| compound | system | functional | minimum interatomic distance between Cl of the adsorbed molecule and Mo of the substrate surface [Å] | vertical distance of the precursor's Mo above the undisturbed layer's highest heavy atom [Å] | q_Bader of the adsorbed molecule [e] |
|---|---|---|---|---|---|
| clean Mo(110) | MoCl5 adsorbed on a full inhibitor layer of HCOOH (bound by HCOOH → CHO2* + ½ H2; 7.2 per nm²), less one molecule per cell,, simulation cell cross-section 1.54 nm² | r2SCAN+rVV10 | 2.40 | 1.4 | -1.10 |